Calculated properties

Q: What does ωB97M-V/SMD//B3LYP-D4 give for the aqueous cleavage of the Si-O bond of Si(OH)3-OC(O)CH3 (a cluster model of deposited SiO2) by HF with H3O⁺ (3 extra explicit H2O, [preassociated etchant] = 1 M, associative mechanism) (remark: this method missed its lab check)?
A: The Gibbs free energy of the reactant complex relative to the separated reactants at 25 °C is 23.3 kJ/mol, the Gibbs free energy of the first transition state (Si-F bond formation and H transfer) relative to the separated reactants at 25 °C is 47.5 kJ/mol, the relative Gibbs energy of the intermediate adduct (25 °C, separated reactants taken as zero) is 6.6 kJ/mol and the ΔG of the product complex vs. separated reactants (25 °C) is -14.2 kJ/mol.

Q: What does ωB97M-V/C-PCM//B3LYP-D4 give for the aqueous cleavage of the Ti-N bond of Ti(OH)3-NHTi(OH)3 (a cluster model of the oxidised surface of a nitride of Ti) by NH3 (3 further explicit waters, etchant at 1 mol/L, a path on which the metal first binds the new group) (remark: this method missed its lab check; includes the metal's uptake of water; the metal may hold too few waters; forms with a further bridge, which can be much lower, were left out)?
A: The Gibbs free energy of the reactant complex relative to the separated reactants at 25 °C is -42.2 kJ/mol, the free energy of the Ti–N bond-forming transition state TS1 relative to the isolated reactants at 25 °C is -21.0 kJ/mol, the relative free energy of the pre-cleavage intermediate carrying a new non-aqua ligand on the metal (25 °C, sum of isolated reactants set to zero) is -45.3 kJ/mol and the ΔG of the product complex vs. separated reactants (25 °C) is -94.7 kJ/mol.

Task: estimate the ωB97M-V/SMD//B3LYP-D4 result for the GeH2(OH)-GeH3 germanium cluster model with its Ge-Ge bond oxidized by H2O2 and F⁻ in aqueous solution (one-step oxidation mechanism, with 3 additional explicit waters, etchant as a preformed complex at 1 M) (remark: this method missed its lab check).
Answer: Gibbs free energy of the reactant complex relative to the separated reactants at 25 °C 9.4 kJ/mol, free-energy barrier relative to infinitely separated reactants, 2 Ge-O bonds form, Ge-Ge breaks, O-O breaks, H transfer, 25 °C 133.3 kJ/mol and ΔG of the product complex vs. separated reactants (25 °C) -353.7 kJ/mol

Task: estimate the LC-ωPBE-D3(BJ)/SMD//B3LYP-D4 result for HF2⁻-driven scission of the Ge–O bond of Ge(GeH3)(OH)2–OGeH3, a cluster model of native germanium oxide, in aqueous solution (3 additional explicit water molecules, 1 M etchant, associative mechanism) (remark: this method missed its lab check).
Answer: Gibbs free energy of the reactant complex relative to the separated reactants at 25 °C 19.2 kJ/mol, free energy of the Ge–F bond-forming transition state TS1 relative to the isolated reactants at 25 °C 43.5 kJ/mol, relative Gibbs energy of the intermediate adduct (25 °C, separated reactants taken as zero) 36.5 kJ/mol, Gibbs energy of the Ge–O cleavage/H-transfer transition state TS2 at 25 °C relative to the reactants at infinite separation 49.9 kJ/mol and ΔG of the product complex vs. separated reactants (25 °C) 32.2 kJ/mol

Q: What does r2SCAN-D4/SMD//B3LYP-D4 give for HF-induced Ge-Ge bond breaking in Ge(GeH3)(OH)2-GeH3 (a germanium cluster model) in water (6 additional explicit water molecules, 1 M etchant, associative mechanism) (remark: this method missed its lab check)?
A: The Gibbs free energy of the reactant complex relative to the separated reactants at 25 °C is 10.2 kJ/mol, the free energy of the Ge–F bond-forming transition state TS1 relative to the isolated reactants at 25 °C is 56.9 kJ/mol, the relative Gibbs energy of intermediate 1 (adduct, 25 °C, separated reactants = 0) is 42.0 kJ/mol, the relative Gibbs energy of TS2 (Ge-Ge cleavage, 25 °C, separated reactants = 0) is 118.2 kJ/mol, the Gibbs free energy of the second intermediate (bond cleaved, new group on the central atom) relative to the separated reactants at 25 °C is 110.1 kJ/mol and the ΔG of the product complex vs. separated reactants (25 °C) is 1.9 kJ/mol.

Task: estimate the r2SCAN-D4/SMD//B3LYP-D4 result for wet-chemical scission of the titanium silicate model compound Ti(OH)3–OSi(OH)3 at its Ti–O bond by aqueous H2O2 along a pathway that conserves the O–O bond (1 M etchant, 3 more waters treated explicitly, bond from the metal to the incoming group forms first) (remark: this method missed its lab check; includes the metal's uptake of water; the metal may hold too few waters; forms with a further bridge, which can be much lower, were left out).
Answer: Gibbs free energy of the reactant complex relative to the separated reactants at 25 °C -2.3 kJ/mol, free energy of the Ti–O bond-forming transition state TS1 relative to the isolated reactants at 25 °C 2.9 kJ/mol, ΔG for forming the first intermediate, with the bond unbroken and a new non-water ligand on the metal, from the separate reactants at 25 °C -6.8 kJ/mol, Gibbs energy ΔG of transition state 2 (transfer of hydrogen) relative to the infinitely separated reactants at 25 °C 4.5 kJ/mol, Gibbs free energy of the second intermediate (bond intact, new non-water ligand on the metal) relative to the separated reactants at 25 °C -30.9 kJ/mol and Gibbs energy ΔG of transition state 3 (hydrogen transfer step) with respect to infinitely separated reactants at 25 °C -27.7 kJ/mol

Task: estimate the LC-ωPBE-D3(BJ)/SMD//B3LYP-D4 result for the aqueous cleavage of the Si-Ge bond of Si(OH)3-Ge(SiH3)3 (a cluster model of SiGe) by HF2⁻ (3 further explicit waters, etchant at 1 mol/L, associative path) (remark: this method missed its lab check).
Answer: Gibbs free energy of the reactant complex relative to the separated reactants at 25 °C 14.4 kJ/mol, Gibbs free energy of the first transition state (Si-F bond formation and H transfer) relative to the separated reactants at 25 °C 55.4 kJ/mol, relative Gibbs energy of intermediate 1 (adduct, 25 °C, separated reactants = 0) 30.3 kJ/mol, Gibbs free energy of the second intermediate (bond cleaved, new group on the central atom) relative to the separated reactants at 25 °C 11.3 kJ/mol, Gibbs energy ΔG of transition state 3 (hydrogen transfer step) with respect to infinitely separated reactants at 25 °C 29.4 kJ/mol and ΔG of the product complex vs. separated reactants (25 °C) -74.9 kJ/mol

Q: What does ωB97M-V/SMD//B3LYP-D4 give for H3O⁺-assisted hydrolysis of Sc(OH)2(H2O)–NHSc(OH)2(H2O) (a cluster mimicking ScN) at the Sc–N bond in water (hydrolysis reaction, 3 additional explicit waters, etchant concentration 1 mol/L) (remark: this method missed its lab check; includes the metal's uptake of water; the metal may hold too few waters; forms with a further bridge, which can be much lower, were left out)?
A: The Gibbs free energy of the reactant complex relative to the separated reactants at 25 °C is -128.9 kJ/mol, the Gibbs energy of the transition state relative to the separated reactants (Sc-N breaks and 2 H transfers, 25 °C) is -73.4 kJ/mol and the ΔG of the product complex vs. separated reactants (25 °C) is -175.9 kJ/mol.

Task: estimate the ωB97M-V/C-PCM//B3LYP-D4 result for solution-phase oxidation of the Si-Si linkage of SiH(OSiH3)(SiH3)-SiH3 (a molecular cluster representing silicon's native oxide) by H2O2 together with NH3 in water (3 more explicit waters, c(etchant) = 1 mol/L, etchant preassembled, oxidation in multiple steps) (remark: this method missed its lab check).
Answer: Gibbs free energy of the reactant complex relative to the separated reactants at 25 °C 42.7 kJ/mol, relative Gibbs energy of the intermediate adduct (25 °C, separated reactants taken as zero) 32.1 kJ/mol, ΔG‡ of TS2 for Si–O formation with Si–Si cleavage, O–O cleavage and H transfer at 25 °C, measured from the separated reactants 55.9 kJ/mol and ΔG of the product complex vs. separated reactants (25 °C) -499.3 kJ/mol

Task: estimate the ωB97M-V/SMD//B3LYP-D4 result for the aqueous cleavage of the Si-Si bond of SiH2F-SiH3 (a cluster model of silicon) by acid hydrolysis with H3O⁺ (3 further explicit waters, etchant at 1 mol/L, associative path) (remark: this method missed its lab check; probably too high, as the hydronium must stay beside the bond).
Answer: Gibbs free energy of the reactant complex relative to the separated reactants at 25 °C 34.4 kJ/mol, relative Gibbs energy of the intermediate adduct (25 °C, separated reactants taken as zero) 48.4 kJ/mol, TS2 free energy relative to the sum of the isolated reactants (Si-Si breaking, transfer of 2 H, T = 25 °C) 154.5 kJ/mol and ΔG of the product complex vs. separated reactants (25 °C) -63.6 kJ/mol

Q: What does r2SCAN-D4/SMD//B3LYP-D4 give for the hydrolysis of the Ge-Ge bond in GeH2(GeH3)-GeH3 (a cluster model of germanium) in aqueous solution (no-adduct direct mechanism, +1 explicit H2O, neat water) (remark: this method missed its lab check)?
A: The Gibbs free energy of the reactant complex relative to the separated reactants at 25 °C is 19.2 kJ/mol, the ΔG(TS) relative to separated reactants (Ge–O formation, Ge–Ge scission, H transfer, 25 °C) is 183.2 kJ/mol and the ΔG of the product complex vs. separated reactants (25 °C) is 39.4 kJ/mol.

Q: What does LC-ωPBE-D3(BJ)/SMD//B3LYP-D4 give for aqueous-phase Si–N bond cleavage by H2O, aided by NH3, in the SiO_xN_y model cluster Si(OSiH3)3-NHSiH3 (3 additional explicit water molecules, 1 M etchant, associative mechanism) (remark: this method missed its lab check)?
A: The Gibbs free energy of the reactant complex relative to the separated reactants at 25 °C is 32.5 kJ/mol, the free energy of the Si–O bond-forming transition state TS1 relative to the isolated reactants at 25 °C is 54.3 kJ/mol, the relative Gibbs energy of intermediate 1 (adduct, 25 °C, separated reactants = 0) is 49.4 kJ/mol, the relative Gibbs energy of the adduct INT2 (25 °C, separated reactants as zero) is 29.1 kJ/mol, the Gibbs energy ΔG of transition state 3 (hydrogen transfer step) with respect to infinitely separated reactants at 25 °C is 54.9 kJ/mol and the relative Gibbs energy of intermediate 3 (adduct, 25 °C, separated reactants = 0) is 26.5 kJ/mol.

Q: What does DLPNO-CCSD(T)/CBS//B3LYP-D4 plus ωB97M-V/SMD solvation give for HF2⁻-mediated Si–Ge bond scission in the SiGe model cluster SiH2(GeH3)-GeH3 in water (no additional explicit waters, 1 M etchant, associative pathway) (remark: this method missed its lab check; with so few waters the separated reactants lie too high, so the etchant seems too reactive)?
A: The Gibbs free energy of the reactant complex relative to the separated reactants at 25 °C is 26.8 kJ/mol, the free energy of the Si–F bond-forming transition state TS1 relative to the isolated reactants at 25 °C is 59.8 kJ/mol, the relative Gibbs energy of intermediate 1 (adduct, 25 °C, separated reactants = 0) is 59.2 kJ/mol, the Gibbs energy of the Si–Ge cleavage transition state (TS2) at 25 °C measured from the reactants at infinite separation is 62.7 kJ/mol, the Gibbs free energy of the second intermediate (bond cleaved, new group on the central atom) relative to the separated reactants at 25 °C is 54.2 kJ/mol and the Gibbs energy ΔG of transition state 3 (hydrogen transfer step) with respect to infinitely separated reactants at 25 °C is 61.5 kJ/mol.

Task: estimate the LC-ωPBE-D3(BJ)/SMD//B3LYP-D4 result for the aqueous cleavage of the Si-Ge bond of Si(OH)-Ge at a corner of a ten-atom cage cut from silicon and capped with H, as on a (111) face, with Si elsewhere (a cluster model of SiGe) by HF (3 additional explicit water molecules, 1 M etchant, associative mechanism) (remark: this method missed its lab check).
Answer: Gibbs free energy of the reactant complex relative to the separated reactants at 25 °C 17.0 kJ/mol, free energy of activation from the separated reactants to the first transition state at 25 °C (Si–F bond formation with 2 hydrogen transfers) 64.3 kJ/mol, relative Gibbs energy of intermediate 1 (adduct, 25 °C, separated reactants = 0) 63.3 kJ/mol, Gibbs free energy of the second intermediate (bond cleaved, new group on the central atom) relative to the separated reactants at 25 °C 76.1 kJ/mol and ΔG of the product complex vs. separated reactants (25 °C) -43.8 kJ/mol

Q: What does ωB97M-V/C-PCM//B3LYP-D4 give for the aqueous oxidation of the In-P bond of In(OH)2(H2O)-PH2 (a cluster model of InP) by H2O2 (1 further explicit water, etchant at 1 mol/L, multistep oxidation) (remark: this method missed its lab check; includes the metal's uptake of water; the metal may hold too few waters)?
A: The Gibbs free energy of the reactant complex relative to the separated reactants at 25 °C is -9.2 kJ/mol, the Gibbs energy of the first intermediate relative to the separated reactants, with the bond whole and no new group other than water on the metal after the oxidant has split, 25 °C is -309.7 kJ/mol, the ΔG(separated reactants → transition state 2) for forming the In–O bond at 25 °C is -305.2 kJ/mol, the Gibbs energy of the second intermediate relative to the separated reactants (with the bond whole and a new group other than water on the metal after the oxidant has split, 25 °C) is -317.9 kJ/mol, the Gibbs energy of the third intermediate relative to the separated reactants (with the bond whole and a new group other than water on the metal after the oxidant has split, 25 °C) is -299.6 kJ/mol and the ΔG‡ of TS4 (In–P bond scission) measured from the separated reactants at 25 °C is -287.3 kJ/mol.

Q: What does LC-ωPBE-D3(BJ)/SMD//B3LYP-D4 give for the aqueous cleavage of the V-O bond of VO(OH)2-OVO(OH)2 (a cluster model of V2O5) by water (3 further explicit waters, in pure water, hydrolysis) (remark: this method missed its lab check; includes the metal's uptake of water; the metal may hold too few waters; forms with a further bridge, which can be much lower, were left out)?
A: The Gibbs free energy of the reactant complex relative to the separated reactants at 25 °C is 18.5 kJ/mol and the G(TS) − ΣG(isolated reactants) for V–O bond cleavage at 25 °C is 46.1 kJ/mol.

Task: estimate the ωB97M-V/C-PCM//B3LYP-D4 result for HF2⁻-mediated Ge–Si bond scission in the SiGe model cluster GeH2(SiH3)-SiH3 in water (6 more waters included explicitly, 1 mol dm⁻³ etchant, proceeds directly with no adduct) (remark: this method missed its lab check).
Answer: Gibbs free energy of the reactant complex relative to the separated reactants at 25 °C 33.0 kJ/mol, Gibbs energy of the transition state relative to the separated reactants (Si-F forms, Ge-F forms, Ge-Si breaks and H transfer, 25 °C) 168.4 kJ/mol and ΔG of the product complex vs. separated reactants (25 °C) 27.6 kJ/mol

Q: What does ωB97M-V/C-PCM//B3LYP-D4 give for Ge–Ge bond breaking in GeH(GeH3)(OH)–GeH3 by neutral HF accompanied by H3O⁺ in aqueous medium, a molecular model of germanium (3 extra explicit H2O, [preassociated etchant] = 1 M, associative mechanism) (remark: this method missed its lab check)?
A: The Gibbs free energy of the reactant complex relative to the separated reactants at 25 °C is 20.3 kJ/mol, the Gibbs free energy of the first transition state (Ge-F bond formation and H transfer) relative to the separated reactants at 25 °C is 22.6 kJ/mol, the relative Gibbs energy of intermediate 1 (adduct, 25 °C, separated reactants = 0) is 10.5 kJ/mol, the relative Gibbs energy of TS2 (Ge-Ge cleavage, 25 °C, separated reactants = 0) is 169.4 kJ/mol, the Gibbs free energy of the second intermediate (bond cleaved, new group on the central atom) relative to the separated reactants at 25 °C is 158.7 kJ/mol and the ΔG of the product complex vs. separated reactants (25 °C) is 2.2 kJ/mol.

Task: estimate the r2SCAN-D4/SMD//B3LYP-D4 result for OH⁻-mediated Si–O bond scission in the SiO2 model cluster SiF3-OSi(OH)3 in water (4 additional explicit water molecules, 1 M etchant, associative mechanism) (remark: this method missed its lab check).
Answer: Gibbs free energy of the reactant complex relative to the separated reactants at 25 °C -36.8 kJ/mol, relative Gibbs energy of intermediate 1 (adduct, 25 °C, separated reactants = 0) -36.7 kJ/mol, free energy at 25 °C of the second activated complex (2 hydrogen transfers) relative to the sum of the individual reactant free energies -43.4 kJ/mol, relative Gibbs energy of the adduct INT2 (25 °C, separated reactants as zero) -87.6 kJ/mol, G_rel of the 3rd TS (Si-O bond-forming step, T = 25 °C, zero at separated reactants) -51.8 kJ/mol and relative Gibbs energy of intermediate 3 (adduct, 25 °C, separated reactants = 0) -60.3 kJ/mol

Task: estimate the r2SCAN-D4/SMD//B3LYP-D4 result for the aqueous cleavage of the Ge-O bond of Ge(OH)3-OGe(OH)3 (a cluster model of GeO2) by OH⁻ (2 further explicit waters, etchant at 1 mol/L, associative path) (remark: this method missed its lab check).
Answer: Gibbs free energy of the reactant complex relative to the separated reactants at 25 °C -45.4 kJ/mol, Gibbs free energy of the first transition state (Ge-O bond formation and H transfer) relative to the separated reactants at 25 °C -31.8 kJ/mol, relative Gibbs energy of the intermediate adduct (25 °C, separated reactants taken as zero) -49.1 kJ/mol, Gibbs energy of the Ge–O cleavage transition state (TS2) at 25 °C measured from the reactants at infinite separation -18.4 kJ/mol and ΔG of the product complex vs. separated reactants (25 °C) -39.2 kJ/mol

Task: estimate the PBE0-D3(BJ)/SMD//B3LYP-D4 result for NH2O⁻ attack on the germanium model cluster GeH(GeH3)2-H in water with cleavage of the Ge–H bond (3 additional explicit water molecules, 1 M etchant, associative mechanism) (remark: this method missed its lab check).
Answer: Gibbs free energy of the reactant complex relative to the separated reactants at 25 °C 20.1 kJ/mol, relative Gibbs energy of the intermediate adduct (25 °C, separated reactants taken as zero) 67.8 kJ/mol, ΔG‡ of TS2 measured from the separated reactants at 25 °C (Ge–H scission and 2 H transfers) 117.6 kJ/mol and ΔG of the product complex vs. separated reactants (25 °C) 38.6 kJ/mol

Task: estimate the ωB97M-V/SMD//B3LYP-D4 result for the etch reaction in which H3PO4 in water breaks the Zn-O bond of Zn(OH)(H2O)2-OGa(OH)2(H2O) (a cluster mimicking IGZO, ITO or another oxide of In, Ga, Zn or Sn) (1 M etchant, 3 more waters treated explicitly, bond from the metal to the incoming group forms first) (remark: this method missed its lab check; includes the metal's uptake of water; the metal may hold too few waters; forms with a further bridge, which can be much lower, were left out).
Answer: Gibbs free energy of the reactant complex relative to the separated reactants at 25 °C -57.9 kJ/mol, free energy of the Zn–O bond-forming transition state TS1 relative to the isolated reactants at 25 °C -44.6 kJ/mol, relative free energy of the pre-cleavage intermediate carrying a new non-aqua ligand on the metal (25 °C, sum of isolated reactants set to zero) -77.9 kJ/mol and ΔG of the product complex vs. separated reactants (25 °C) -67.4 kJ/mol

Task: estimate the PBE0-D3(BJ)/SMD//B3LYP-D4 result for the aqueous cleavage of the Si-N bond of the silicon oxynitride cluster model Si(OSiH3)2(NH2)-NHSiH3 by two HF (3 extra explicit H2O, [preassociated etchant] = 1 M, associative mechanism) (remark: this method missed its lab check).
Answer: Gibbs free energy of the reactant complex relative to the separated reactants at 25 °C -0.4 kJ/mol, Gibbs free energy of the first transition state (Si-F bond formation and H transfer) relative to the separated reactants at 25 °C 15.0 kJ/mol, relative Gibbs energy of intermediate 1 (adduct, 25 °C, separated reactants = 0) -24.5 kJ/mol, free energy at 25 °C of the second activated complex (2 hydrogen transfers) relative to the sum of the individual reactant free energies -10.8 kJ/mol, relative Gibbs energy of the adduct INT2 (25 °C, separated reactants as zero) -14.3 kJ/mol and relative Gibbs energy of intermediate 3 (adduct, 25 °C, separated reactants = 0) -63.8 kJ/mol

Task: estimate the r2SCAN-D4/SMD//B3LYP-D4 result for the aqueous cleavage of the Si-Sb bond of Si(OH)3-SbH2 (a cluster model of antimony-doped silicon) by OH⁻ (3 further explicit waters, etchant at 1 mol/L, associative path) (remark: this method missed its lab check).
Answer: Gibbs free energy of the reactant complex relative to the separated reactants at 25 °C -19.6 kJ/mol, free energy of the Si–O bond-forming transition state TS1 relative to the isolated reactants at 25 °C 33.7 kJ/mol, relative Gibbs energy of intermediate 1 (adduct, 25 °C, separated reactants = 0) 2.9 kJ/mol, Gibbs free energy of the second intermediate (bond cleaved, new group on the central atom) relative to the separated reactants at 25 °C -67.0 kJ/mol, Gibbs energy ΔG of transition state 3 (hydrogen transfer step) with respect to infinitely separated reactants at 25 °C -44.2 kJ/mol and ΔG of the product complex vs. separated reactants (25 °C) -87.8 kJ/mol